hexagonal Au2Ba in P6/mmm, +1% biaxial strain in the (10-10) plane by MACE-MPA-0 (machine-learned potential) → strain energy 0.887 meV atom⁻¹, average in-plane stress (σ_xx + σ_yy)/2 (tensile > 0) 0.477 GPa
RuO2 in P42/mnm, +1.5% uniaxial strain along [110] by SevenNet-0 (machine-learned potential) → strain energy 1.448 meV atom⁻¹, longitudinal stress in uniaxial tension (+) or compression (−) 2.914 GPa